DFT results

When a (11$\bar{2}$0)-oriented rhombohedral La$_{3}$P$_{2}$ surface [#166] (d$_{slab}$ = 8.3 Å) is calculated with SCAN+rVV10 (remark: doubtful: it includes the strain energy of another functional's geometry), the surface energy is 1.08 J/m2.
We ran DFT (PBEsol) on a (100)-oriented orthorhombic Ag$_{3}$Mg$_{3}$Zn$_{2}$ surface [#71] (d$_{slab}$ = 5.0 Å) and found that its surface energy is 1.15 J/m2.
When a (110)-oriented tetragonal Cu$_{2}$Hf$_{3}$Rh surface [#123] (d$_{slab}$ = 9.2 Å) is calculated with r2SCAN+SOC (remark: doubtful: it includes the strain energy of another functional's geometry), the surface energy is 1.77 J/m2.
We ran DFT (PBEsol) on a (100)-oriented monoclinic Ga$_{2}$Hf$_{2}$Pt surface [#12] (d$_{slab}$ = 9.0 Å) and found that its surface energy is 2.03 J/m2.
We ran HSE06 hybrid DFT on the (110) surface of NbRh8 [I4/mmm] (11.4 Å film) (remark: doubtful: it includes the strain energy of another functional's geometry) and found that its surface energy is 2.44 J/m2.
When the (100) surface of MgZn2Al2 [I4/mmm] (11.6 Å film) is calculated with HSEsol (remark: doubtful: it includes the strain energy of another functional's geometry), the surface energy is 1.16 J/m2.
When a (010)-oriented monoclinic BiClO$_{2}$Sr surface [#11] (d$_{slab}$ = 8.4 Å) is calculated with DFT-LDA (remark: doubtful: it includes the strain energy of another functional's geometry), the surface energy is 0.60 J/m2.
When a (100)-oriented tetragonal Cs$_{2}$GeI$_{4}$ surface [#139] (d$_{slab}$ = 11.6 Å) is calculated with r2SCAN meta-GGA, the surface energy is 0.13 J/m2.
We ran r2SCAN meta-GGA on the (101) surface of Zr4GaSi [P4/mcc] (4.1 Å film) and found that its surface energy is 1.94 J/m2.
When a (11$\bar{2}$0)-oriented rhombohedral AgAu$_{3}$Zn$_{4}$ surface [#166] (d$_{slab}$ = 4.4 Å) is calculated with DFT (PBEsol), the surface energy is 0.94 J/m2.
We ran PET-OMat-S (machine-learned potential) on a (100)-oriented tetragonal MoNi$_{2}$Pt surface [#139] (d$_{slab}$ = 9.3 Å) and found that its surface energy is 2.41 J/m2.
When a (110)-oriented tetragonal AgNiPt$_{4}$ surface [#123] (d$_{slab}$ = 7.8 Å) is calculated with HSE03 (remark: doubtful: it includes the strain energy of another functional's geometry), the surface energy is 1.73 J/m2.
When the (110) surface of FePdAl2 [P4/mmm] (8.3 Å film) is calculated with SevenNet-l3i5 (machine-learned potential), the surface energy is 1.70 J/m2.
We ran HSE06 hybrid DFT on a (110)-oriented orthorhombic Po$_{2}$Rb$_{3}$Se$_{2}$Ta surface [#42] (d$_{slab}$ = 21.2 Å) and found that its surface energy is 0.14 J/m2.
When a (010)-oriented orthorhombic Mo$_{4}$TaW$_{3}$ surface [#71] (d$_{slab}$ = 6.7 Å) is calculated with HSE06 hybrid DFT (remark: doubtful: it includes the strain energy of another functional's geometry), the surface energy is 3.54 J/m2.
We ran SevenNet-l3i5 (machine-learned potential) on the (101) surface of Ti5RhCo4 [P4/mmm] (11.5 Å film) and found that its surface energy is 1.66 J/m2.